[r²SCAN] MnP-type PtGe (space group Pnma, #62), structure optimized with r2SCAN, axes chosen so that c > a > b: Sharvin conductance per unit area through the (001) plane = 0.382 ×10¹⁵ S/m², Sharvin conductance per unit area through the (100) plane = 0.381 ×10¹⁵ S/m², Sharvin conductance per unit area through the (010) plane = 0.431 ×10¹⁵ S/m², Sharvin conductance per unit area through the (110) plane = 0.431 ×10¹⁵ S/m², Sharvin conductance per unit area through the (101) plane = 0.400 ×10¹⁵ S/m², Sharvin conductance per unit area through the (011) plane = 0.426 ×10¹⁵ S/m²
[r2SCAN+SOC] MgIr2 (space group P63/mmc), r2SCAN structure: Sharvin conductance per unit area through the (0001) plane = 0.588 ×10¹⁵ S/m², Sharvin conductance per unit area through the (10-10) plane = 0.496 ×10¹⁵ S/m², Sharvin conductance per unit area through the (11-20) plane = 0.491 ×10¹⁵ S/m², Sharvin conductance per unit area through the (10-11) plane = 0.542 ×10¹⁵ S/m²
[HSE] YCuAs2 (space group P4/nmm), r2SCAN structure: Sharvin conductance per unit area through the (001) plane = 0.0670 ×10¹⁵ S/m², Sharvin conductance per unit area through the (100) plane = 0.490 ×10¹⁵ S/m², Sharvin conductance per unit area through the (110) plane = 0.421 ×10¹⁵ S/m², Sharvin conductance per unit area through the (101) plane = 0.457 ×10¹⁵ S/m², Sharvin conductance per unit area through the (111) plane = 0.406 ×10¹⁵ S/m²
[r2SCAN+SOC] La2Sn5 (space group Cmmm, #65), r2SCAN-relaxed structure, a < c < b: Sharvin conductance per unit area through the (001) plane = 0.265 ×10¹⁵ S/m², Sharvin conductance per unit area through the (100) plane = 0.285 ×10¹⁵ S/m², Sharvin conductance per unit area through the (010) plane = 0.171 ×10¹⁵ S/m², Sharvin conductance per unit area through the (110) plane = 0.284 ×10¹⁵ S/m², Sharvin conductance per unit area through the (101) plane = 0.265 ×10¹⁵ S/m², Sharvin conductance per unit area through the (011) plane = 0.265 ×10¹⁵ S/m²
[HSE] Heusler AgAuZn2 (remark: not checked against measurements): Sharvin conductance per unit area through the (001) plane = 0.887 ×10¹⁵ S/m², Sharvin conductance per unit area through the (110) plane = 0.867 ×10¹⁵ S/m², Sharvin conductance per unit area through the (111) plane = 0.901 ×10¹⁵ S/m², ⟨G/A⟩ in the ballistic limit, averaged over all plane normals = 0.883 ×10¹⁵ S/m²
[r2SCAN+SOC] CaCdPb (space group P-62m, #189), crystal structure from r2SCAN: Sharvin conductance per unit area through the (0001) plane = 0.110 ×10¹⁵ S/m², Sharvin conductance per unit area through the (10-10) plane = 0.141 ×10¹⁵ S/m², Sharvin conductance per unit area through the (11-20) plane = 0.139 ×10¹⁵ S/m², Sharvin conductance per unit area through the (10-11) plane = 0.127 ×10¹⁵ S/m²
[HSE] Li2Pd3B (space group P4_332, #212), crystal structure from r2SCAN: Sharvin conductance per unit area through the (001) plane = 0.314 ×10¹⁵ S/m², Sharvin conductance per unit area through the (110) plane = 0.313 ×10¹⁵ S/m², Sharvin conductance per unit area through the (111) plane = 0.315 ×10¹⁵ S/m²
[r²SCAN] Heusler Cu2TiIn, crystal structure from r2SCAN: Sharvin conductance per unit area through the (001) plane = 0.565 ×10¹⁵ S/m², Sharvin conductance per unit area through the (110) plane = 0.598 ×10¹⁵ S/m², Sharvin conductance per unit area through the (111) plane = 0.639 ×10¹⁵ S/m²
[TASK] CrB-type YSi (space group Cmcm, #63) (remark: not checked against measurements): Sharvin conductance per unit area through the (001) plane = 0.683 ×10¹⁵ S/m², Sharvin conductance per unit area through the (100) plane = 0.179 ×10¹⁵ S/m², Sharvin conductance per unit area through the (010) plane = 0.269 ×10¹⁵ S/m², Sharvin conductance per unit area through the (110) plane = 0.198 ×10¹⁵ S/m², Sharvin conductance per unit area through the (101) plane = 0.525 ×10¹⁵ S/m², Sharvin conductance per unit area through the (011) plane = 0.647 ×10¹⁵ S/m²
[LAK] BaRhGe3 (space group I4mm, #107), crystal structure from r2SCAN: Sharvin conductance per unit area through the (001) plane = 0.406 ×10¹⁵ S/m², Sharvin conductance per unit area through the (100) plane = 0.347 ×10¹⁵ S/m², Sharvin conductance per unit area through the (110) plane = 0.338 ×10¹⁵ S/m², Sharvin conductance per unit area through the (101) plane = 0.374 ×10¹⁵ S/m², Sharvin conductance per unit area through the (111) plane = 0.353 ×10¹⁵ S/m²
[LAK] Ru2B3 (space group P63/mmc) (remark: not checked against measurements): Sharvin conductance per unit area through the (0001) plane = 0.354 ×10¹⁵ S/m², Sharvin conductance per unit area through the (10-10) plane = 0.502 ×10¹⁵ S/m², Sharvin conductance per unit area through the (11-20) plane = 0.533 ×10¹⁵ S/m², Sharvin conductance per unit area through the (10-11) plane = 0.514 ×10¹⁵ S/m², ⟨G/A⟩ in the ballistic limit, averaged over all plane normals = 0.507 ×10¹⁵ S/m²
[HSE] Ca3Al2Si2 (space group Immm, #71), r²SCAN geometry, a < b < c setting: Sharvin conductance per unit area through the (001) plane = 0.0631 ×10¹⁵ S/m², Sharvin conductance per unit area through the (100) plane = 0.263 ×10¹⁵ S/m², Sharvin conductance per unit area through the (010) plane = 0.222 ×10¹⁵ S/m², Sharvin conductance per unit area through the (110) plane = 0.256 ×10¹⁵ S/m², Sharvin conductance per unit area through the (101) plane = 0.258 ×10¹⁵ S/m², Sharvin conductance per unit area through the (011) plane = 0.218 ×10¹⁵ S/m²
[HSE] Lu3Cu4Ge4 (space group Immm), r2SCAN structure, axes a < b < c: Sharvin conductance per unit area through the (001) plane = 0.190 ×10¹⁵ S/m², Sharvin conductance per unit area through the (100) plane = 0.294 ×10¹⁵ S/m², Sharvin conductance per unit area through the (010) plane = 0.222 ×10¹⁵ S/m², Sharvin conductance per unit area through the (110) plane = 0.291 ×10¹⁵ S/m², Sharvin conductance per unit area through the (101) plane = 0.291 ×10¹⁵ S/m², Sharvin conductance per unit area through the (011) plane = 0.228 ×10¹⁵ S/m²
[HSE] ZrOsGe (space group P-62m), r2SCAN structure: Sharvin conductance per unit area through the (0001) plane = 0.731 ×10¹⁵ S/m², Sharvin conductance per unit area through the (10-10) plane = 0.229 ×10¹⁵ S/m², Sharvin conductance per unit area through the (11-20) plane = 0.229 ×10¹⁵ S/m², Sharvin conductance per unit area through the (10-11) plane = 0.642 ×10¹⁵ S/m²
[LAK] Li2PdIn (space group F-43m), r2SCAN structure: Sharvin conductance per unit area through the (001) plane = 0.859 ×10¹⁵ S/m², Sharvin conductance per unit area through the (110) plane = 0.820 ×10¹⁵ S/m², Sharvin conductance per unit area through the (111) plane = 0.844 ×10¹⁵ S/m²
[r²SCAN] RuAl6 (space group Cmcm, #63), structure optimized with r2SCAN, axes chosen so that c > a > b: Sharvin conductance per unit area through the (111) plane = 0.317 ×10¹⁵ S/m²
[HSE] face-centered cubic Pb, crystal structure from r2SCAN: Sharvin conductance per unit area through the (001) plane = 0.964 ×10¹⁵ S/m², Sharvin conductance per unit area through the (110) plane = 0.872 ×10¹⁵ S/m², Sharvin conductance per unit area through the (111) plane = 0.921 ×10¹⁵ S/m²
[LAK] C40 NbSi2, crystal structure from r2SCAN: Sharvin conductance per unit area through the (0001) plane = 0.343 ×10¹⁵ S/m², Sharvin conductance per unit area through the (10-10) plane = 0.354 ×10¹⁵ S/m², Sharvin conductance per unit area through the (11-20) plane = 0.368 ×10¹⁵ S/m², Sharvin conductance per unit area through the (10-11) plane = 0.379 ×10¹⁵ S/m²
[LAK] LaAuBi2 (space group P4/nmm, #129), crystal structure from r2SCAN (remark: without dispersion, so weakly bound layers or chains may lie too far apart): Sharvin conductance per unit area through the (001) plane = 0.226 ×10¹⁵ S/m², Sharvin conductance per unit area through the (100) plane = 0.401 ×10¹⁵ S/m², Sharvin conductance per unit area through the (110) plane = 0.355 ×10¹⁵ S/m², Sharvin conductance per unit area through the (101) plane = 0.383 ×10¹⁵ S/m², Sharvin conductance per unit area through the (111) plane = 0.348 ×10¹⁵ S/m²
[GGA-PBEsol] LaRhSi (space group P2_13, #198), crystal structure from r2SCAN: Sharvin conductance per unit area through the (001) plane = 0.194 ×10¹⁵ S/m², Sharvin conductance per unit area through the (110) plane = 0.196 ×10¹⁵ S/m², Sharvin conductance per unit area through the (111) plane = 0.200 ×10¹⁵ S/m²
[r²SCAN] TlTe (space group I4/mcm), r2SCAN structure (remark: without dispersion, so weakly bound layers or chains may lie too far apart): Sharvin conductance per unit area through the (001) plane = 0.219 ×10¹⁵ S/m², Sharvin conductance per unit area through the (100) plane = 0.0738 ×10¹⁵ S/m², Sharvin conductance per unit area through the (110) plane = 0.0730 ×10¹⁵ S/m², Sharvin conductance per unit area through the (101) plane = 0.202 ×10¹⁵ S/m², Sharvin conductance per unit area through the (111) plane = 0.189 ×10¹⁵ S/m²
[GGA-PBEsol] D022 Al3Hf (space group I4/mmm), r2SCAN structure: Sharvin conductance per unit area through the (001) plane = 0.471 ×10¹⁵ S/m², Sharvin conductance per unit area through the (100) plane = 0.520 ×10¹⁵ S/m², Sharvin conductance per unit area through the (110) plane = 0.462 ×10¹⁵ S/m², Sharvin conductance per unit area through the (101) plane = 0.515 ×10¹⁵ S/m², Sharvin conductance per unit area through the (111) plane = 0.471 ×10¹⁵ S/m²
[LAK] rocksalt NbC (remark: not checked against measurements): Sharvin conductance per unit area through the (001) plane = 0.919 ×10¹⁵ S/m², Sharvin conductance per unit area through the (110) plane = 1.05 ×10¹⁵ S/m², Sharvin conductance per unit area through the (111) plane = 1.11 ×10¹⁵ S/m², ⟨G/A⟩ in the ballistic limit, averaged over all plane normals = 1.05 ×10¹⁵ S/m²
[HSE] epsilon-Cu3Sn (space group Pmmn, #59), r2SCAN-relaxed structure, a < c < b: Sharvin conductance per unit area through the (001) plane = 0.713 ×10¹⁵ S/m², Sharvin conductance per unit area through the (100) plane = 0.734 ×10¹⁵ S/m², Sharvin conductance per unit area through the (010) plane = 0.776 ×10¹⁵ S/m², Sharvin conductance per unit area through the (110) plane = 0.778 ×10¹⁵ S/m², Sharvin conductance per unit area through the (101) plane = 0.765 ×10¹⁵ S/m², Sharvin conductance per unit area through the (011) plane = 0.738 ×10¹⁵ S/m²